At the r2SCAN level, W substituting for Ta in TaCo2 [Fd-3m] (1 in 8) shows a mean density of states in a window of roughly ±0.4 eV centred on EF of 0.984 states/eV per atom, a spin polarization near the Fermi level of -2.52 % and a largest on-site spin moment of 1.564 μ_B. According to N12, a Hf-for-Au substitution (Hf_Au) in L12-ordered Au3Cu (on 1 of 24 sublattice sites) has a mean density of states in a window of roughly ±0.4 eV centred on EF of 0.338 states/eV per atom. At the HISS level, Ag substituting for In in Ca5In [P4/mmm] (1 in 4) shows a mean density of states in a window of roughly ±0.4 eV centred on EF of 0.710 states/eV per atom. At the r2SCAN level, a Bi-for-Sn substitution (Bi_Sn) in hexagonal Mg3Pd2RuSn3 [#189] (on 1 of 9 sublattice sites) shows a mean density of states in a window of roughly ±0.4 eV centred on EF of 0.382 states/eV per atom. At the r2SCAN+D3(BJ) level, monoclinic S2Se6Sn2TaTi [#6] shows a mean density of states in a window of roughly ±0.4 eV centred on EF of 0.221 states/eV per atom and a ΔH_mix relative to TiSn2TaS8 (P2/m) and TiSn2TaSe8 (P2/m) of -6.040 meV/atom. According to HSE06, a neutral La interstitial in LaRu2GeP [I4mm] (25-atom cell) has a mean density of states in a window of roughly ±0.4 eV centred on EF of 0.263 states/eV per atom. According to PBEsol, a Pd-for-Al substitution (Pd_Al) in cubic AlFe3 [#225] (on 1 of 8 sublattice sites) has a mean density of states in a window of roughly ±0.4 eV centred on EF of 1.014 states/eV per atom, a spin polarization near the Fermi level of -29.00 %, a net spin magnetization integrated over the cell of 48.91 μ_B and a largest on-site spin moment of 2.347 μ_B. At the PBEsol level, C substituting for O (4-fold site) in Ca5Ir3O12 [P-62m] (1 in 24) shows a mean density of states in a window of roughly ±0.4 eV centred on EF of 0.450 states/eV per atom. According to PBEsol, a Cd-for-Ag substitution (Cd_Ag) (next to 8 Ca) in monoclinic Ag5Ca6Ir [#12] (on 1 of 15 sublattice sites) has a mean density of states in a window of roughly ±0.4 eV centred on EF of 0.586 states/eV per atom. At the LDA level, an In-for-Ge substitution (In_Ge) (site 2 of 2) in orthorhombic Ga2Ge3N8Zn3 [#35] (on 1 of 6 sublattice sites) shows a mean density of states in a window of roughly ±0.4 eV centred on EF of 0.145 states/eV per atom. According to optPBE-vdW, a neutral interstitial O atom (O_i) in monoclinic Fe7Hf2 [#12] (36 atoms per supercell) has a mean density of states in a window of roughly ±0.4 eV centred on EF of 0.986 states/eV per atom, a spin polarization near the Fermi level of -24.98 %, a net spin magnetization integrated over the cell of 54.77 μ_B and a largest on-site spin moment of 2.272 μ_B. According to optPBE-vdW, Sc4FeTe [C2/c] has a mean density of states in a window of roughly ±0.4 eV centred on EF of 0.935 states/eV per atom.